BN [F-43m], S dopant on a N site next to a vacant B site (S_N–Va_B), charge -1, spin 1/2, about C3v symmetry, nucleus: N with 4 B at 1.57 Å, 2.87 Å from the atom with the most spin, mean of 3 alike; r2SCAN on HSE06 geometries (remark: in a test radical the isotropic part was over 25% off the all-electron value); ¹⁴N isotropic hyperfine coupling constant: 4.61 MHz; ¹⁴N dipolar HFCC A_dip (A∥ = A_iso + 2A_dip): 1.15 MHz
wurtzite GaN, P dopant on a N site next to a Be interstitial defect (P_N–Beᵢ), charge +1, spin 1/2, about Cs symmetry, nucleus: N with 4 Ga at 1.93 to 1.95 Å, 2.89 Å from the atom with the most spin; DD-PBE0 on HSE06 geometries (remark: this charge is never the stable one); ¹⁴N isotropic hyperfine coupling constant: 47.1 MHz; ¹⁴N dipolar HFCC A_dip (A∥ = A_iso + 2A_dip): 2.95 MHz; ¹⁴N nuclear quadrupole coupling constant: -0.19 MHz; Voronoi atomic spin population ρ: 0.072 electrons
wurtzite AlN, Ga dopant on an Al site next to a Zr dopant on an Al site (Ga_Al–Zr_Al), charge 0, spin 1/2, about Cs symmetry, nucleus: N with 2 Al at 1.86 Å, 1 Ga at 1.92 Å and 1 Zr at 2.20 Å, 2.2 Å from the atom with the most spin; PBEsol on HSE06 geometries; ¹⁴N isotropic hyperfine coupling constant: -2.15 MHz; ¹⁴N dipolar HFCC A_dip (A∥ = A_iso + 2A_dip): 0.97 MHz; ¹⁴N nuclear quadrupole coupling constant: 1.00 MHz; Voronoi atomic spin population ρ: 0.046 electrons